Calculated properties

[HSE06 on r2SCAN geometries] amorphous indium-zinc oxide (1:5 In:Zn), O atom (bonded to 4 Zn; 2.60 Å from the defect) at interstitial H (charge -1; as H on metal; nearest metals Zn at 1.7 Å, In at 1.9 Å, Zn at 2.7 Å, Zn at 2.8 Å and Zn at 3.0 Å) (remark: such values missed their lab check; a learned potential made the glass; usually not the lowest form at this charge; includes a lasting rearrangement of the glass): quadrupole coupling C_Q of ¹⁷O = -2.78 MHz
[r2SCAN+rVV10] otherwise clean Ge(001)-2×1, reaction Si2H5* → SiH2* + SiH3* (decomposition of an adsorbed fragment; the group's SiH3 moves to a surface Ge atom that is bonded to its site, and its Si atom bonds to a surface Ge atom that is bonded to its site) at neighbouring atoms of two dimers in one row (Ge-Si2H5 and Ge-H), 2.56 nm² cell (remark: not checked against measurements; a state with two lone dangling bonds may have a lower, spin-polarized form): reaction energy = 0.01 eV
[optB88-vdW on rev-vdW-DF2 geometries] bare CoSi2(111), ending in a Si-Co-Si trilayer, ordered monolayer of the carboxylic acid C5H10O2 (R-COOH → RCOO* + ½ H2, R = butyl), 4.1 molecules per nm², 2 per cell (remark: not checked against measurements): reaction energy per molecule (from the uncoated surface and the gas, negative if favourable) = -1.64 eV
[transition-state theory with Eckart tunneling on r2SCAN-D4//ωB97X-D3(BJ)] gas-phase ligand substitution of MoI4 with SiH3N(CH3)2, giving Mo(N(CH3)2)I3 and releasing SiH3I (remark: not checked against measurements): log10 of the rate constant in cm³ molecule⁻¹ s⁻¹ (100 °C, high-pressure limit) = -21.7, log10 of the rate constant in cm³ molecule⁻¹ s⁻¹ (200 °C, high-pressure limit) = -20.5, log10 of the rate constant in cm³ molecule⁻¹ s⁻¹ (300 °C, high-pressure limit) = -19.6, log10 of the rate constant in cm³ molecule⁻¹ s⁻¹ (400 °C, high-pressure limit) = -19.0
[PBEsol on HSE06 geometries] 4H-SiC in P63mc, Cl on C's site next to Ti on Si's site, 4H polytype, charge -1, spin 1, on the quasi-cubic site of C and the quasi-cubic site of Si, about Cs symmetry, nucleus: Si with 4 C at 1.82 to 1.94 Å, 2.69 Å from the atom with the most spin, mean of 2 alike: net spin on the atom (in its Voronoi cell) = 0.049 electrons
[rev-vdW-DF2] BH3 on Ir(111) with 2.5 Me-amd nm⁻² preadsorbed, 1.61 nm² cell, Me-amd: N,N'-dimethylacetamidinate (remark: this method missed its lab check on clean surfaces): adsorption energy (negative if bound) = -2.63 eV
[r2SCAN] diffusion of the pair of substitutional O and a vacancy on N sites along the (10-12) twin boundary in WC-type TaN (remark: not checked against measurements; not relaxed in its magnetic state): segregation energy from the same defect in bulk TaN (negative if bound) = -3.11 eV
[r2SCAN] corundum (Al2O3), (Si_Al–C_O) defect complex, ground-state configuration in each charge state (remark: not checked against measurements): relaxation volume (charge +1, Fermi level at the valence band top) = 2.6 Å³, relaxation volume (charge +1, Fermi level at the conduction band bottom) = 10.6 Å³
[optB88-vdW//rev-vdW-DF2] reaction CH3NH* → CH3* + NH* on Al-terminated D0₂₃-ZrAl3(110) (remark: not checked against measurements): reaction energy (each species adsorbed separately) = -0.30 eV
[r2SCAN on HSE06 geometries] rutile GeO2 in P42/mnm, Al on Ge's site next to a vacancy of O, charge 0, spin 1/2, about C2v symmetry, nucleus: Al with 5 O at 1.77 to 1.86 Å, part of the defect, 3.72 Å from the atom with the most spin (remark: this charge is never the stable one; the isotropic part lacks core polarization): isotropic ²⁷Al hyperfine coupling a = 3.08 MHz, axial ²⁷Al hyperfine coupling b (A∥ = a + 2b) = 1.04 MHz
[r2SCAN-D4//ωB97X-D3(BJ)] gaseous ScCl3(NMe3), name: trichloro(trimethylamine)scandium (remark: not checked against measurements): vertical ionization energy = 10.01 eV, adiabatic ionization energy (the cation is in loosely held pieces) = 8.90 eV, adiabatic electron affinity = 0.39 eV, anion vertical detachment energy = 1.04 eV
[LAK on r2SCAN geometries] amorphous In-Ga oxide (In:Ga = 1:2), H atom (neighbours In at 1.86 Å (which has 4 O), In at 1.97 Å (5 O); nearest O at 2.58 and 2.58 Å) at interstitial H (charge -1; as H on metal; nearest metals In at 1.9 Å, In at 2.0 Å, Ga at 3.2 Å, Ga at 3.2 Å and In at 3.5 Å) (remark: such values missed their lab check, which had only other elements; a learned potential made the glass; usually not the lowest form at this charge; includes a lasting rearrangement of the glass): quadrupole coupling C_Q of ²H = 0.042 MHz, field-gradient asymmetry η = 0.54